{"compound": "Hf8Al", "space_group": "I4/mmm", "method": "r2SCAN", "average volume per atom [A^3/atom]": 21.4}